DFT results

RuMg2LiH7(10-10) slab [P6_3/mmc, No. 194], Mg2H3 termination above 4 H by r2SCAN meta-GGA => out-of-plane displacement of outer magnesium atoms (positive away from the slab centre) -0.29 Å
rubidium tetrafluoroaluminate (RbAlF4) [P4/mbm, No. 127], (100) facet, F termination above RbAlF2 by r2SCAN meta-GGA => out-of-plane displacement of outer fluorine atoms (positive away from the slab centre) -0.05 Å
CuC4N2H4Cl2(20-1) slab [C2/m, No. 12], 2 H termination above 2 C by r²SCAN+rVV10 => out-of-plane displacement of outer hydrogen atoms (positive away from the slab centre) -0.29 Å
GaPdHo(001) slab [Pnma, No. 62], Ho termination above Pd by r2SCAN meta-GGA => out-of-plane displacement of outer holmium atoms (positive away from the slab centre) -0.26 Å
VTbB4(211) slab [Pbam, No. 55], VTbB4 termination above VTbB4 by r2SCAN meta-GGA => out-of-plane displacement of outer terbium atoms (positive away from the slab centre) 0.10 Å, out-of-plane displacement of outer vanadium atoms (positive away from the slab centre) -0.10 Å
Ga3Ni4Mn(10-11) slab [R-3m, No. 166], a half-occupied layer of Ga termination above Ni, Ga, Ni and Mn by r2SCAN meta-GGA => out-of-plane displacement of outer gallium atoms (positive away from the slab centre) -0.16 Å
rock-salt BaSe [Fm-3m], (110) surface, ending in BaSe over BaSe by r²SCAN+rVV10 => out-of-plane displacement of outer barium atoms (positive away from the slab centre) -0.13 Å, out-of-plane displacement of outer selenium atoms (positive away from the slab centre) -0.08 Å
β-K2SO4-type rubidium zinc bromide(010) slab, Br termination above Rb2ZnBr2 by r²SCAN+rVV10 => out-of-plane displacement of outer bromine atoms (positive away from the slab centre) -0.08 Å
Nb2Ba4O9(10-10) slab [P6_3/m, No. 176], 2 Ba (out of Ba2Nb2) termination above 2 O, O, O, 2 Nb (out of Ba2Nb2) and 2 O by r2SCAN meta-GGA => out-of-plane displacement of outer barium atoms (positive away from the slab centre) -0.25 Å
CaPtCuSi2 [I-4m2], (001) surface, ending in half a plane of Ca over Si by r2SCAN meta-GGA => out-of-plane displacement of outer calcium atoms (positive away from the slab centre) -0.26 Å
hexagonal GST-124(10-14) slab [R-3m, No. 166], a half-occupied layer of Ge termination above Te by r²SCAN+rVV10 => out-of-plane displacement of outer germanium atoms (positive away from the slab centre) -0.27 Å
ZrCrCuS4(011) slab [Imma, No. 74], a half-occupied layer of Cr termination above Cu by r2SCAN meta-GGA => out-of-plane displacement of outer chromium atoms (positive away from the slab centre) -0.49 Å
Pr4NS3Cl3(21-30) slab [P6_3mc, No. 186], Cl (out of SCl) termination above SCl (out of PrNSCl), a half-occupied layer of Pr, a half-occupied layer of Pr, SCl, a half-occupied layer of Pr, PrN (out of PrNSCl), S (out of SCl) and SCl by r2SCAN meta-GGA => out-of-plane displacement of outer chlorine atoms (positive away from the slab centre) -0.07 Å
Zr3C2O(131) slab [C2/m, No. 12], Zr3C2O termination above Zr3C2O by r2SCAN meta-GGA => out-of-plane displacement of outer carbon atoms (positive away from the slab centre) 0.01 Å, out-of-plane displacement of outer oxygen atoms (positive away from the slab centre) -0.02 Å
potassium pentachlorooxomolybdate(V) (K2MoOCl5) [Pnma, No. 62], (100) facet, a half-occupied layer of Cl termination above Cl by r²SCAN+rVV10 => out-of-plane displacement of outer chlorine atoms (positive away from the slab centre) -0.16 Å
SnCo3B(110) slab [Pm-3m, No. 221], a half-occupied layer of Co termination above CoSnB by r2SCAN meta-GGA => out-of-plane displacement of outer cobalt atoms (positive away from the slab centre) -0.18 Å
LuRbS2(10-11) slab [R-3m, No. 166], a half-occupied layer of Rb termination above S by r²SCAN+rVV10 => out-of-plane displacement of outer rubidium atoms (positive away from the slab centre) 0.33 Å
KC6O3NH2Cl2(010) slab [P-1, No. 2], O termination above H by r²SCAN+rVV10 => out-of-plane displacement of outer oxygen atoms (positive away from the slab centre) -0.05 Å
cesium hexaiodostannate(IV) double perovskite(331) slab, CsI3 termination above Sn by r²SCAN+rVV10 => out-of-plane displacement of outer cesium atoms (positive away from the slab centre) -0.34 Å
Hg4Ni(110) slab [Im-3m, No. 229], a half-occupied layer of Hg termination above NiHg2 by r2SCAN meta-GGA => out-of-plane displacement of outer mercury atoms (positive away from the slab centre) 0.28 Å
UFe8Al4 [I4/mmm], (110) surface, ending in half a plane of Fe over 2 Al by r2SCAN meta-GGA => out-of-plane displacement of outer iron atoms (positive away from the slab centre) -1.16 Å
CuTi2O10P2(10-2) slab [P2_1/c, No. 14], O termination above O and Ti by r2SCAN meta-GGA => out-of-plane displacement of outer oxygen atoms (positive away from the slab centre) -0.12 Å
Sc6SeS5(131) slab [C2/m, No. 12], Sc termination above Sc4SeS5 by r2SCAN meta-GGA => out-of-plane displacement of outer scandium atoms (positive away from the slab centre) -0.25 Å
Cs2MnSnTe4 [Fddd], (011) surface, ending in Cs over Te by r²SCAN+rVV10 => out-of-plane displacement of outer cesium atoms (positive away from the slab centre) -0.23 Å